ωB97X-D3(BJ) predicts that the transition state of the gas-phase reaction Al(CH3CH(CH3)O)(CH3)2 + SiH(OSiH3)3 → Al(Si(OSiH3)3)(CH3CH(CH3)O)(CH3) + CH4 (singlet path; second reactant: a molecular model of a hydride; surface modeled: silica) (remark: another of the model's groups binds in the highest saddle, which may lie too low) has a magnitude of the imaginary wavenumber of 1192 cm⁻¹, a r(Al–H) for the extra bond linking the two reactants of 2.11 angstrom, a MBO(Al–H) for the additional bond between reactants 1 and 2 of 0.12, a r(Al–O) for the extra bond linking the two reactants of 1.86 angstrom, a MBO(Al–O) for the additional bond between reactants 1 and 2 of 0.64 and an overall charge on the first reactant's atoms by Hirshfeld (stockholder) partitioning of 0.10 e.